{"compound": "MnGeO4", "space_group": "Cmmm", "method": "r2SCAN+U", "largest gap in the vibrational density of states (VDOS) [1/cm]": 32}
{"compound": "HgLiRbSe2", "space_group": "#119", "method": "r2SCAN+rVV10", "principal EFG component V_zz at the Hg site [×10²¹ V/m²]": 2.09, "EFG asymmetry parameter η at the Hg site": 0.00, "magnitude of the Hg quadrupole coupling constant [MHz]": 19.6, "frequency of the uppermost Hg NQR line [MHz]": 9.80}
{"compound": "hexagonal antiperovskite Ba3SbN", "system": "Ba self-interstitial, in the growth that favours it most", "method": "r2SCAN+rVV10 with HSE06 band edges", "E_form (E_F at midgap) [eV]": 2.59}
{"compound": "CuZn (110)/α-cristobalite-structured SiO2 (111)", "method": "r2SCAN+rVV10 with HSE06 band edges", "barrier height Φ_Bn [eV]": 2.94}
{"compound": "Ga6Sr5O14", "space_group": "#14", "system": "Ga on the Sr site, site 4e at 0.16 0.09 0.47, in the growth that favours it most", "method": "r2SCAN with HSE06 band edges", "formation energy in the +1 charge state with the Fermi level at the valence band maximum [eV]": -1.35}
{"compound": "PtCaSr2", "space_group": "#62", "method": "r2SCAN", "principal EFG component V_zz at the Pt site [×10²¹ V/m²]": 9.42, "EFG asymmetry parameter η at the Pt site": 0.95}
{"compound": "Zn3In2Se6", "space_group": "R3", "method": "r2SCAN+rVV10", "root-mean-square displacement of zinc along the c axis at 298 K [Å]": 0.123, "root-mean-square displacement of zinc perpendicular to the c axis at 298 K [Å]": 0.119, "root-mean-square displacement of indium along the c axis at 298 K [Å]": 0.110, "root-mean-square displacement of indium perpendicular to the c axis at 298 K [Å]": 0.114, "root-mean-square displacement of selenium along the c axis at 298 K [Å]": 0.107, "root-mean-square displacement of selenium perpendicular to the c axis at 298 K [Å]": 0.107}
{"compound": "Rb6OBr3", "space_group": "#167", "method": "r2SCAN+rVV10", "magnitude of the O quadrupole coupling constant [MHz]": 0.052, "frequency of the uppermost O NQR line [MHz]": 0.016, "principal EFG component V_zz at the Br site [×10²¹ V/m²]": -0.79, "EFG asymmetry parameter η at the Br site": 0.54, "magnitude of the Br quadrupole coupling constant [MHz]": 5.92, "frequency of the uppermost Br NQR line [MHz]": 3.10}
{"compound": "Ba4AsP", "space_group": "#123", "method": "r2SCAN+rVV10", "E_hull [meV per atom]": 12, "E_coh [eV atom⁻¹]": 3.68, "total density of states (TDOS) at E_F [per eV per atom]": 0.45, "unenhanced Sommerfeld coefficient γ [mJ/(mol K²)]": 6.36, "density [g/cm³]": 4.74}
{"compound": "Na2RbBO3", "space_group": "#59", "system": "B self-interstitial", "method": "r2SCAN with HSE06 band edges", "remark": "further charges may be stable", "ε(3+/+) − E_v [eV]": 1.69, "E_c − ε(3+/+) [eV]": 3.16, "ε(+/0) − E_v [eV]": 2.86, "E_c − ε(+/0) [eV]": 1.99, "E_c − ε(0/-) [eV]": 0.20}
{"compound": "ZnCu2Ir", "space_group": "#123", "system": "recoil-free γ-ray resonance absorption by iridium-193", "method": "r2SCAN", "quadrupole splitting ΔE_Q of Ir [mm/s]": -0.99, "principal EFG component V_zz at the Ir site [×10²¹ V/m²]": -6.44, "EFG asymmetry parameter η at the Ir site": 0.00}
{"compound": "Ni5Mo", "space_group": "#189", "method": "r2SCAN", "spin wave stiffness D [meV Å²]": 206, "exchange stiffness A [pJ/m]": 0.91}
{"compound": "CaPF7", "space_group": "#2", "system": "at 300 K", "method": "r2SCAN", "κ_L along a in a single 100 nm grain [W/mK]": 2.2, "κ_L along b in a single 100 nm grain [W/mK]": 1.3}
{"compound": "SrGd2O4 (100)/BiPO4 (0001) heterostructure", "method": "r2SCAN+rVV10 with HSE06 band edges", "remark": "4f levels left out", "conduction band discontinuity ΔE_c (positive if higher in SrGd2O4) [eV]": 0.96}
{"compound": "In2Sc4O9", "space_group": "#165", "system": "Mg-for-In substitution, in the growth that favours it most", "method": "r2SCAN with HSE06 band edges", "remark": "further charges may be stable", "E_form (E_F at midgap) [eV]": 0.05}
{"compound": "AuMgBiTe3", "space_group": "#11", "method": "r2SCAN+rVV10", "A_U": 2.9}
{"compound": "Au2ZnGeTe4", "space_group": "#121", "method": "r2SCAN+rVV10", "magnitude of the Au quadrupole coupling constant [MHz]": 44.7, "frequency of the uppermost Au NQR line [MHz]": 22.4}
{"compound": "SrY3Ir", "space_group": "P21/m", "system": "193Ir Mössbauer spectrum", "method": "r2SCAN", "quadrupole splitting ΔE_Q of Ir [mm/s]": -3.89, "principal EFG component V_zz at the Ir site [×10²¹ V/m²]": -24.6, "EFG asymmetry parameter η at the Ir site": 0.39}
{"compound": "Ac2MgIrO6", "space_group": "P21/c", "method": "r2SCAN", "principal EFG component V_zz at the Ir site [×10²¹ V/m²]": -27.3, "EFG asymmetry parameter η at the Ir site": 0.09, "magnitude of the Ir quadrupole coupling constant [MHz]": 538, "frequency of the uppermost Ir NQR line [MHz]": 269}
{"compound": "Co5MnCr2", "space_group": "#139", "method": "r2SCAN+SOC", "magnetocrystalline anisotropy constant [MJ/m³]": -1.50, "E_MCA [meV per magnetic atom]": -0.11}
{"compound": "CuGaSe2 (110)/SiGe (110)", "method": "r2SCAN+rVV10", "interfacial dipole [eV]": -0.18}
{"compound": "alpha-Ca3N2", "system": "at 300 K", "method": "r2SCAN", "median mean free path of heat carriers [nm]": 72, "median speed of heat-carrying phonons [km/s]": 3.7, "median lifetime of heat-carrying phonons [ps]": 16}
{"compound": "2D heterostructure SnSb2Te4/PbI2", "method": "HSE06 with a spin-orbit shift", "calculated bandgap of PbI2 [eV]": 2.450, "calculated bandgap of SnSb2Te4 [eV]": 0.585}
{"compound": "IrRh2Fe", "space_group": "#65", "method": "r2SCAN+SOC", "magnetocrystalline anisotropy constant [MJ/m³]": 0.0099, "E_MCA [meV per magnetic atom]": 0.0034}